Calculated properties

When 3-hexyne adsorbed on amorphous SiO2 with 4.1 F per nm² (not dissociated, surface concentration 0.69E14 cm-2) is calculated with HSE06-D3//r²SCAN+rVV10 (remark: not checked against measurements; one small patch, and a learned potential made the glass; the surface is metastable, as it has a lower form), the ΔE_ads (negative means binding) is -0.67 eV.